Calculated properties

β-Si3N4(0001) slab with 6.0 NH2 and 6.0 NH surface sites per nm², reaction N-H* + Ta(NtBu)(NMe2)3 → N-Ta(NtBu)(NMe2)2* + HNMe2 (first ligand exchange), slab area 1.50 nm² per cell by HSE06-D3(BJ)//r2SCAN+rVV10 (remark: not checked against measurements) → adsorption energy before reaction (negative if bound) -0.98 eV, reaction energy (from the separated reactants to the separated products) -0.85 eV, reaction energy (from the separated reactants to the adsorbed products, before desorption) -0.85 eV, desorption energy of the gaseous product 0.00 eV
(0001) face of hexagonal-phase La2O3 after hydroxylation, with OH at an areal density of 10.0 nm⁻², surface O atom (bonded to 2 H and 2 La; donating an H bond to Cl, donating an H bond to O; 0.2 Å above the adsorbate-free surface's top heavy atom) beside intact adsorbed MoO2Cl2, θ = 0.83 nm⁻² by HSE06 ΔSCF on r2SCAN+rVV10 geometries (remark: its lab check passed, but had no case like this; one of several forms of this termination; the surface is metastable, as it has a lower form; partly dissociated, with a bond stretched by over 18%; the substrate's O line converged slowly; a bond of the surface opens; a little less sure, as it converged slowly) → core-level O 1s binding-energy shift (relative to the substrate's own line) 4.10 eV
aqueous reaction SiF3-NHSiH3 + HF2⁻ (Si–N scission, SiN_x cluster model), with 6 extra explicit water molecules and 1 M etchant, via an associative route by ωB97M-V/C-PCM//B3LYP-D4 (remark: this method missed its lab check; in ωB97M-V/SMD it lies below a neighboring minimum, so is no barrier from that side; the vibrations don't confirm a saddle) → Gibbs energy of the first transition state relative to the separated reactants (Si-O forms, 25 °C) 41.9 kJ/mol
fluorinated MgO(111) (13.1 nm⁻² bridging F) after adsorption of 8.7 nm⁻² HF, removal of one surface atom as MgF2(g), 0.92 nm^2 surface supercell by RPBE//r2SCAN+rVV10 (remark: not checked against measurements; a rebuilt layer, which a real surface needn't reach; an upper bound) → removal energy (at the easiest site found, with any ligands taken from the surface) 3.84 eV
near-interfacial O_i defect in an a-HfO2/a-Al2O3 stack, interface 1, depth 5.5 Å into a-Al2O3, CN(Al) = 1 and CN(O) = 1 for charge +1, CN(Al) = 3 for charge -2 by r²SCAN (remark: one site in one model; a metastable level in HSE06; the glass itself may hold the carrier; the same calculation in HSE06 missed its lab check) → transition level above valence band of amorphous HfO2 (0/-1) 0.78 eV
dissociation of Si3H8* into SiH3SiH2SiH2* and H* on the Si-terminated TaSi2(10-12) surface precovered with 11.8 Si atoms/nm², cell cross-section 1.53 nm^2 by harmonic transition-state theory on rev-vdW-DF2 (remark: this method missed its lab check on clean surfaces' barriers) → log10 of the forward rate constant in s⁻¹ (200 °C) 7.2, log10 of the forward rate constant in s⁻¹ (300 °C) 8.0, log10 of the forward rate constant in s⁻¹ (400 °C) 8.6, log10 of the backward rate constant in s⁻¹ (300 °C, per site at unit coverages) -1.2, log10 of the reaction probability per collision from the gas (300 °C) -3.2
non-crystalline SiO2 of normal mass density from a bond-switching simulation, one Cl2 molecule by rev-vdW-DF2 on r2SCAN+rVV10 geometries (remark: not checked against measurements; the glass is a bond-switching model) → barrier to permeation (highest point of the easiest path through the glass, relative to the free gas, median over 5 cells) 1.61 eV, barrier to diffusion (highest point of the easiest path through the glass, relative to the lowest site, median over 5 cells) 1.91 eV
amorphous InGaZnO4 with a surface OH density of 6.9 nm⁻², band of the bend of OH bonded to Ga and In (the higher in wavenumber of 2 such; one mode per cell) at the reacting site after the step O-SiH3* + H2O → O-SiH2(OH)* + H2 (earlier: SiH3(NiPr2) binds at O-H and loses NiPr2 as HNiPr2), supercell cross-section 1.2 nm² by rev-vdW-DF2 (remark: not checked against measurements; one small patch, and a learned potential made the glass; the product may have lower forms) → infrared intensity (per cell, field normal to the surface) 5.0 km/mol
an extra Sn atom in amorphous W64B20N16, relaxed from the largest voids, mean over sites by r²SCAN (remark: a learned potential made the glass) → Bader charge of Sn (at the easiest hop's saddle) -0.04 e, Bader volume of Sn (at the easiest hop's saddle) 19.3 Å³, magnetic moment of Sn (at the easiest hop's saddle) 0 μB, distance from Sn to its nearest atom (at the easiest hop's saddle) 2.53 Å
clean Pd(111), reaction AlMe3 → AlMe2* + Me* (dissociative adsorption), periodic surface cell, 1.05 nm² by rev-vdW-DF2//r2SCAN+rVV10 (remark: r2SCAN+rVV10 missed its lab check on barriers; its electronic state is in doubt) → activation barrier (from the adsorbed state) 0.04 eV, transition-state energy (relative to the separated reactants) -1.92 eV, reverse barrier 0.30 eV
reactant complex of the gas-phase ligand exchange MoO2(acac)2 + BCl3 → MoO2(acac)Cl + BCl2OC(CH3)(CHC(CH3)(O)), singlet; acac: acetylacetonate by PBE0-D3(BJ)//ωB97X-D3(BJ) (ωB97X-V for some structures) (remark: not checked against measurements) → enthalpy at 298 K relative to the separated reactants -87.1 kJ/mol
C-type yttrium(III) oxide, silicon-on-yttrium substitution adjacent to hydrogen at an interstitial site, charge 0, C3 symmetry, local vibrational mode: the 3rd highest of 4, 2-fold degenerate by r²SCAN (remark: its lab check passed, but had no case like this; the structure may be metastable in r2SCAN) → harmonic wavenumber 797 cm-1, harmonic wavenumber (³⁰Si in place of ²⁸Si at the defect's Si) 785 cm-1
solution-phase oxidation of the Si-Si linkage of SiH3-SiH3 (a molecular cluster representing silicon) by H2O2 in water, 1 M etchant, 2 extra explicit solvent waters, competing path to the lowest found, oxidation in multiple steps by ωB97M-V/SMD//B3LYP-D4 (remark: this method missed its lab check; a structure keeps a stray imaginary mode) → Gibbs energy barrier at 25 °C (largest rise from the reactants or any minimum reached first) 120.0 kJ/mol
amorphous indium gallium oxide with an atomic In:Ga ratio of 2:1, O atom (bonded to 3 In and 1 Ga at 2.10 to 2.22 Å), pristine structure from quench run 5 by HSE06 on r2SCAN geometries (remark: such values missed their lab check; a learned potential made the glass) → quadrupole coupling C_Q of ¹⁷O -2.32 MHz
Ta4N3 (I4/mmm), Ge(i) diffusion, defect rock salt, vacancies ordered by r²SCAN → Bader charge of Ge (at the transition state) -1.47 e, magnetic moment of Ge (at the transition state) 0 μB, relaxation volume (at the transition state) 25.0 Å³, shortest Ge-Ta distance (at the transition state) 2.38 Å, shortest Ge-N distance (at the transition state) 2.88 Å
aluminium arsenide (AlAs) (F-43m), lattice As atom given an initial recoil energy, PKA bonded to 4 Al, 144-atom supercell, T = 0 K, recoil about 3° off [110] and 33° from the direction to a bonded neighbor, impact parameter 0.2 Å with the As atom 4.0 Å ahead by r2SCAN molecular dynamics (remark: not checked against measurements; from the kinematics of one head-on collision with a free atom) → minimum Xe ion energy to give the threshold recoil (for any lasting damage) 33.6 eV, minimum electron energy to give the threshold recoil (for any lasting damage) 649 keV